the gas-phase ion-pair formation e⁻ + S(OMe)2 → S(OMe)⁻ + OCH3⁺ (rearranged) + e⁻ by ωB97M-V//ωB97X-D3(BJ) (remark: not checked against measurements) => thermochemical threshold energy at 0 K 8.22 eV
gas-phase ion-pair formation e⁻ + Si(OH)(OtBu)3 → Si(OtBu)3⁺ + OH⁻ + e⁻ by ωB97M-V//ωB97X-D3(BJ) (remark: not checked against measurements) => thermochemical threshold energy at 0 K 9.52 eV
ZrCp(NMe2)3 adsorbed on amorphous SiO2 with 4.1 OH per nm², coverage 0.69 per nm², reacted: ZrC11H24N3 (with H from the surface, on O) by ωB97M-V//r2SCAN+rVV10 (remark: the same calculation in r2SCAN+rVV10 missed its lab check; one small patch, and a learned potential made the glass; the surface is metastable, as it has a lower form; other products may be lower) => reactive adsorption energy from the gas (negative if exothermic) -2.38 eV
amorphous MoO$_{3}$ with an OH density of 4.1 nm⁻², as a model of native Mo oxide, reaction C3H9Si* + H2 → C3H10Si + H* at a full inhibitor layer of (dimethylamino)trimethylsilane (bound by SiMe3(NMe2) + H* → SiC3H9* + C2H7N; 2.7 per nm²), 1.46 nm² cell by r2SCAN+rVV10 (remark: one patch of a glass that a learned potential made) => Bader charge of the reacting O atom at the transition state -1.33 e, Bader charge of the reacting Si atom at the transition state 2.93 e
(0001) face of ruthenium with 25% of its hcp hollows filled by oxygen in a 2×2 superstructure, C atom (in C6H6, which has no bond to the surface; bonded to H and 2 C; one of 6 alike) of reacted Mo(C6H6)2 (split into C6H6Mo (on O and Ru) and C6H6 (with no bond to the surface)), coverage 0.99 per nm² by PBEsol ΔSCF on r2SCAN+rVV10 geometries (remark: not checked against measurements; other products may be lower; a charge-transfer final state, so the main line may lie higher) => core-level C 1s binding-energy shift (relative to C bonded to H, 2 C and Mo in gaseous Mo(C6H6)2, after adding the adsorbate-free surface's work function) -0.39 eV
monoclinic (P21/c) HfO2 with Al on 12.5% of the cation sites and Ta on 12.5% of the cation sites, stress-free, one quasi-random Hf24Al4Ta4O64 cell by r2SCAN+rVV10 (remark: not checked against measurements) => mean optical permittivity 4.58
gas-phase dissociative electron attachment e⁻ + Si(NH2)(OMe) → Si(OMe)⁻ + NH2 by r2SCAN-D4//ωB97X-D3(BJ) (remark: not checked against measurements) => thermochemical threshold energy at 0 K 3.62 eV
clean (0001) surface of cobalt, Cl atom (bonded to 3 Co of the surface; one of 2 alike) of the adsorbed product of the step MoO2Cl* → MoO2* + Cl* (earlier: MoO2Cl2 dissociates at its bond to Cl), coverage 1.19 per nm² by r2SCAN on r2SCAN+rVV10 geometries (remark: the product may have lower forms) => Bader charge of Cl (ground state) -0.53 e, Bader charge of Cl (with the core hole, counting its charge) -0.03 e, adsorbate's gain of Bader electrons with the core hole (which overstates the charge transfer) 0.58, range of the initial-state Cl 2p3/2 shifts over the like atoms (highest less lowest) 0.08 eV